Simulation summary

Crystal  System  Functional  Remark  200 °C forward rate constant, log10(k/s⁻¹)  300 °C forward rate constant, log10(k/s⁻¹)  400 °C forward rate constant, log10(k/s⁻¹)
elementary step AlH₃(N(CH₃)₃)(ads) → AlH₂(N(CH₃)₃)(ads) + H(ads) on Ru(0001) bearing an O precoverage of 9.8 nm⁻²  periodic surface cell of 1.02 square nanometres  harmonic transition-state theory on rev-vdW-DF2  this method missed its lab check on clean surfaces' barriers; it may split as it lands; the layer rearranges into a higher form than its reference, and a lower one may exist; may be too fast, as any rise to the separated fragments isn't counted  6.7  7.7  8.5
reaction Ir(hfac)(CO)₂* → Ir(hfac)(CO)* + CO* on Ir(111) precovered with 23.0 B per nm²  1.61 nm² cell, hfac: hexafluoroacetylacetonate  harmonic transition-state theory on r2SCAN+rVV10//rev-vdW-DF2  the same calculation in rev-vdW-DF2 missed its lab check on clean surfaces' barriers; the surface itself rearranges; the layer rearranges into a higher form than its reference, and a lower one may exist; the layer has a lower arrangement that the search missed; the search may have missed a lower arrangement of the layer; may be too fast, as any rise to the separated fragments isn't counted  4.3  6.0  7.2